Calculated properties

At the r²SCAN level, a substitutional iron impurity at the platinum site (FePt) in cubic Hf6PtBi in Pm-3 (substituted fraction x = 1/4) shows an electronic DOS in a window of about ±0.4 eV centered on the Fermi energy of 0.858 states/eV per atom, a spin polarisation in the vicinity of the Fermi level of -7.64 %, a total spin moment per cell of 1.591 Bohr magnetons and a largest local magnetic moment (spin contribution) of 2.849 Bohr magnetons. According to r²SCAN, the (010) surface plane of monoclinic YCuSTe in P21/c (film thickness 3.7 Å) has a theoretical E_g of 1.92 eV. According to r²SCAN, the (001) surface plane of monoclinic Pd3AuZn in C2/c (film thickness 9.0 Å) has a vacuum work function of 5.05 eV. According to r2SCAN+D3(BJ)-ATM, the (001) surface of MgSi2O5 in Cmcm (14.4 Å film) has a theoretical smallest direct gap of 4.277 eV. According to r2SCAN+SOC, tetragonal NbMo2 in I4/mmm has a cell volume per atom of 16.3 Å3/atom. According to PBEsol, trigonal CsSrSbBr6 in P312 has a CBM effective mass of 1.07 m0. According to HSE06, monoclinic Na3LiMn2Br4Cl4 in Pm has a cell volume per atom of 26.0 Å3/atom. At the r²SCAN level, the (100) surface of CaPtAl in Pnma (10.6 Å film) shows an E_surf of 1.31 J m-2. At the HSE06 level, tetragonal RuCoAl2 in P4/mmm shows a theoretical E_g of 0.00 eV. At the r²SCAN level, the (110) surface plane of tetragonal Sr5AgZn4 in P4/mmm (film thickness 10.7 Å) (remark: doubtful) shows an electronic DOS in a window of about ±0.2 eV centered on the Fermi energy of 0.881 states/eV per atom. According to HSE03, the (0001) surface plane of rhombohedral Co3Al4 in R-3m (film thickness 6.4 Å) has a theoretical E_g of 0.00 eV. At the ωB97X level, a substitutional zinc impurity at the thallium site (ZnTl) in monoclinic Tl2ZrBr6 in C2/m (substituted fraction x = 1/8) (remark: doubtful) shows a theoretical widest gap in the density of states around E_F of 5.735 eV.